DFT results

CsCl-type ruthenium monoaluminide(210) surface was studied in r2SCAN meta-GGA, where its γ_surf equals 2.69 J m⁻².